Simulation summary

* Sb-substituted Si₃Ge (P-4m2, 3.12% of Ge atoms replaced, dopant density 3.8×10²⁰ cm⁻³), non-SOC calculation, ordered alloy host at its undoped r2SCAN lattice constants, periodic neutral impurity array: HSE06 on r2SCAN geometries (remark: not checked against measurements) band velocity at EF normalised to the undoped value after correction for band folding by the dopant array 1.02, spectral weight of the band crossing EF after unfolding 97 %, Sb contribution to the band at the Fermi level 4.3 %, percentage contribution of the replaced atom to the undoped band at the Fermi level 1.3 %
* SnO2 (P42/mnm) with F on 1.04% of the O sites (5.7×10²⁰ cm⁻³), periodic array of neutral dopants, at the undoped r2SCAN lattice, no spin-orbit coupling: LAK on r2SCAN geometries (remark: not checked against measurements) band velocity at EF normalised to the undoped value after correction for band folding by the dopant array 1, spectral weight of the band crossing EF after unfolding 98 %, F contribution to the band at the Fermi level 0.4 %, percentage contribution of the replaced atom to the undoped band at the Fermi level 0.4 %
* SnO₂ (P42/mnm) doped on the O site at an atomic ratio S/(S+O) of 3.12% (1.7×10²¹ cm⁻³), periodic array of neutral dopants, at the undoped r2SCAN lattice, site symmetry m, no spin-orbit coupling: r²SCAN (remark: not checked against measurements; another form is close in energy, and other methods may prefer it) doped-to-undoped conduction band velocity ratio at the filling level for one electron per dopant, corrected for supercell band folding 0.97, unfolded conduction-band spectral weight at the Fermi level expected for one electron per dopant 95 %, S-projected weight of the conduction band at the EF expected for one electron per dopant 2.2 %, percentage contribution of the replaced atom to the undoped conduction band, at the level it would fill to if each dopant gave one electron 1.5 %
* zirconium-doped R3m InGaZnO₄ with a dopant concentration of 1.4×10²¹ cm⁻³ (11.1% of the gallium sites), ordered uncharged dopants in a crystal with separate gallium and zinc layers, r2SCAN-optimized lattice of the undoped material, spin-orbit effects ignored: TASK on r2SCAN geometries (remark: not checked against measurements) band velocity at EF normalised to the undoped value after correction for band folding by the dopant array 0.99, spectral weight of the band crossing EF after unfolding 96 %, Zr contribution to the band at the Fermi level 1.1 %, percentage contribution of the replaced atom to the undoped band at the Fermi level 2.1 %
* InAs:Si (F-43m, N_Si = 5.6×10²⁰ cm⁻³, 3.12% of In sites), neutral dopants in a periodic supercell, lattice constants fixed at the undoped r2SCAN+rVV10 values, without SOC: HSE06 on r2SCAN geometries (remark: not checked against measurements) band velocity at EF normalised to the undoped value after correction for band folding by the dopant array 0.97, spectral weight of the band crossing EF after unfolding 81 %, Si contribution to the band at the Fermi level 2.8 %, percentage contribution of the replaced atom to the undoped band at the Fermi level 1.9 %
* SiGe:B (F-43m, N_B = 7.3×10²⁰ cm⁻³, 3.12% of Ge sites), non-SOC calculation, ordered alloy host at its undoped r2SCAN lattice constants, periodic neutral impurity array: LAK on r2SCAN geometries (remark: not checked against measurements) band velocity at EF normalised to the undoped value after correction for band folding by the dopant array 0.99, spectral weight of the band crossing EF after unfolding 98 %, B contribution to the band at the Fermi level 1.5 %, percentage contribution of the replaced atom to the undoped band at the Fermi level 1.8 %
* ZnO (space group P63mc) doped with 1.2×10²¹ cm⁻³ Cd (2.78% of the Zn sublattice), regularly spaced neutral dopants, constrained to the pristine r2SCAN cell, no SO coupling: r²SCAN (remark: not checked against measurements) doped-to-undoped conduction band velocity ratio at the filling level for one electron per dopant, corrected for supercell band folding 0.99, unfolded conduction-band spectral weight at the Fermi level expected for one electron per dopant 99 %, Cd-projected weight of the conduction band at the EF expected for one electron per dopant 3.1 %, percentage contribution of the replaced atom to the undoped conduction band, at the level it would fill to if each dopant gave one electron 1.2 %
* β-Ga2O3 (C2/m) with Al on 1.67% of the Ga sites (6.3×10²⁰ cm⁻³), periodic array of neutral dopants, site beside 6 O, at the undoped r2SCAN lattice, site symmetry m, no spin-orbit coupling: TASK on r2SCAN geometries (remark: not checked against measurements; another form is close in energy, and other methods may prefer it) doped-to-undoped conduction band velocity ratio at the filling level for one electron per dopant, corrected for supercell band folding 0.99, unfolded conduction-band spectral weight at the Fermi level expected for one electron per dopant 100 %, Al-projected weight of the conduction band at the EF expected for one electron per dopant 0.2 %, percentage contribution of the replaced atom to the undoped conduction band, at the level it would fill to if each dopant gave one electron 0.9 %
* SiGe:B (F-43m, N_B = 8.7×10²⁰ cm⁻³, 3.7% of Ge sites), non-SOC calculation, ordered alloy host at its undoped r2SCAN lattice constants, periodic neutral impurity array: HSE06 on r2SCAN geometries (remark: not checked against measurements) band velocity at EF normalised to the undoped value after correction for band folding by the dopant array 1, spectral weight of the band crossing EF after unfolding 99 %, B contribution to the band at the Fermi level 1.7 %, percentage contribution of the replaced atom to the undoped band at the Fermi level 2.2 %
* SnO₂ (P42/mnm) doped on the O site at an atomic ratio Br/(Br+O) of 3.12% (1.7×10²¹ cm⁻³), periodic array of neutral dopants, at the undoped r2SCAN lattice, site symmetry m, no spin-orbit coupling: LAK on r2SCAN geometries (remark: not checked against measurements; another form is close in energy, and other methods may prefer it) band velocity at EF normalised to the undoped value after correction for band folding by the dopant array 0.96, spectral weight of the band crossing EF after unfolding 93 %, Br contribution to the band at the Fermi level 2.1 %, percentage contribution of the replaced atom to the undoped band at the Fermi level 1.4 %
* tantalum-doped R3m InGaZnO₄ with a dopant concentration of 3.1×10²¹ cm⁻³ (25% of the gallium sites), ordered uncharged dopants in a crystal with separate gallium and zinc layers, r2SCAN-optimized lattice of the undoped material, spin-orbit effects ignored: LAK on r2SCAN geometries (remark: not checked against measurements; dopant states pin the Fermi level, so the carrier count is an estimate) doped-to-undoped conduction band velocity ratio at the filling level for one electron per dopant, corrected for supercell band folding 0.96, unfolded conduction-band spectral weight at the Fermi level expected for one electron per dopant 85 %, Ta-projected weight of the conduction band at the EF expected for one electron per dopant 7.8 %, percentage contribution of the replaced atom to the undoped conduction band, at the level it would fill to if each dopant gave one electron 4.5 %
* 4H-SiC:P (P63mc, 0.781% of C sites, [P] = 3.8×10²⁰ cm⁻³), dopants: neutral and periodic, site: quasi-cubic, neighbors: 4 Si, lattice: undoped r2SCAN, site symmetry: 3m, SOC: off: TASK on r2SCAN geometries (remark: not checked against measurements; another form is close in energy, and other methods may prefer it) band velocity at EF normalised to the undoped value after correction for band folding by the dopant array 0.99, spectral weight of the band crossing EF after unfolding 74 %, P contribution to the band at the Fermi level 2.3 %, percentage contribution of the replaced atom to the undoped band at the Fermi level 0.4 %
* Si (Fd-3m) with Al on 0.463% of the Si sites (2.3×10²⁰ cm⁻³), periodic array of neutral dopants, at the undoped r2SCAN lattice, no spin-orbit coupling: LAK on r2SCAN geometries (remark: not checked against measurements) band velocity at EF normalised to the undoped value after correction for band folding by the dopant array 0.95, spectral weight of the band crossing EF after unfolding 87 %, Al contribution to the band at the Fermi level 2.3 %, percentage contribution of the replaced atom to the undoped band at the Fermi level 0.5 %
* SiGe (F-43m) with In on 3.12% of the Si sites (7.3×10²⁰ cm⁻³), ordered alloy, periodic array of neutral dopants, at the undoped r2SCAN lattice, no spin-orbit coupling: TASK on r2SCAN geometries (remark: not checked against measurements) band velocity at EF normalised to the undoped value after correction for band folding by the dopant array 0.97, spectral weight of the band crossing EF after unfolding 79 %, In contribution to the band at the Fermi level 6.8 %, percentage contribution of the replaced atom to the undoped band at the Fermi level 1.2 %
* Ge-doped ZnO (P63mc, 2.08% of Zn sites substituted, 8.8×10²⁰ cm⁻³), regularly spaced neutral dopants, constrained to the pristine r2SCAN cell, no SO coupling: TASK on r2SCAN geometries (remark: not checked against measurements) band velocity at EF normalised to the undoped value after correction for band folding by the dopant array 1, spectral weight of the band crossing EF after unfolding 91 %, Ge contribution to the band at the Fermi level 3.2 %, percentage contribution of the replaced atom to the undoped band at the Fermi level 0.9 %
* hexagonal SiC (4H, P6₃mc) with 1.0×10²¹ Al atoms/cm³ occupying 2.08% of the Si positions, dopants: neutral and periodic, site: hexagonal, neighbors: 4 C, lattice: undoped r2SCAN, site symmetry: 3m, SOC: off: HSE06 on r2SCAN geometries (remark: not checked against measurements; another form is close in energy, and other methods may prefer it) band velocity at EF normalised to the undoped value after correction for band folding by the dopant array 0.98, spectral weight of the band crossing EF after unfolding 90 %, Al contribution to the band at the Fermi level 1.8 %, percentage contribution of the replaced atom to the undoped band at the Fermi level 0.5 %